| Compound | System | Method | Remark | Quadrupole interaction constant C_Q of the ⁷¹Ga nucleus [MHz] |
|---|---|---|---|---|
| amorphous InGaZnO$_4$ cooled from the melt at 270 K/ps | Ga atom (bonded to 4 O; 3.44 Å from the defect) at an O vacancy holding one H (charge -1; as H on metal; the missing O was bonded to 2 In and 2 Zn; nearest metals Zn at 1.9 Å, In at 2.0 Å, In at 2.5 Å, Zn at 2.8 Å and In at 3.5 Å) | LAK on r2SCAN geometries | such values missed their lab check; a learned potential made the glass; metals trap two of the electrons, and in HSE06 such forms are almost never as stable as charge +1; includes a lasting rearrangement of the glass | -12.2 |